{"compound": "rubidium hexabromotellurate(IV) (Rb2TeBr6)", "space_group": "I4/m, #87", "system": "(101) facet, 18.6 Å thick layer", "method": "TASK", "IP [eV]": 6.26}
{"compound": "Sc5AsSe4 (100)", "space_group": "Immm, #71", "system": "3.8 Å thick layer", "method": "PBEsol", "electronic DOS in a window of about ±0.2 eV centered on the Fermi energy [states/eV per atom]": 0.934}
{"compound": "niobium(V) oxytriiodide (NbOI3)", "space_group": "C2, #5", "system": "bromine dopant on an iodine site (site 3 of 3), x_Br = 8.33%", "method": "HSE06", "computed widest gap in the density of states around EF [eV]": 1.572, "computed HOMO-LUMO gap [eV]": 1.572}
{"compound": "YHI2", "space_group": "R3m", "method": "PET-OMat-S+D3(BJ) (machine-learned potential)", "K0 [GPa]": 29}
{"compound": "SrPdCuGe2", "space_group": "I-4m2, #119", "method": "HSE12", "electronic DOS in a window of about ±0.2 eV centered on the Fermi energy [states/eV per atom]": 0.356}
{"compound": "TiPt2Al", "space_group": "P4/mmm", "system": "(110) surface, 4.0 Å film", "method": "PBEsol", "surface formation energy [J m⁻²]": 2.00}
{"compound": "Ag2ClBr", "space_group": "Fmm2", "system": "(010) surface, 11.8 Å film", "method": "PBEsol+D3(BJ)", "remark": "doubtful: it includes the strain energy of another functional's geometry", "surface formation energy [J m⁻²]": 0.18}
{"compound": "ordered In0.5Ga0.375Al0.125Sb", "space_group": "Pm, #6", "system": "neutral antimony-site vacancy (site 2 of 8), 32-atom supercell, referenced to the pure elements", "method": "r2SCAN", "formation enthalpy [eV]": 2.52}